Simulation summary

SrRuGa, thin film exposing the (101) face, around 8 Å in thickness, indices relative to the ordered structure's axes, outermost Ga exchanged for Sn by MS-PBEl -> density of electronic states g(E) within roughly 0.2 eV on either side of the Fermi level 0.897 states/eV per atom
LaNi2Ga in No. 194, (10-10) surface plane, 10.8 Å thick film by r²SCAN+rVV10 (remark: doubtful) -> density of electronic states g(E) within roughly 0.2 eV on either side of the Fermi level 0.702 states/eV per atom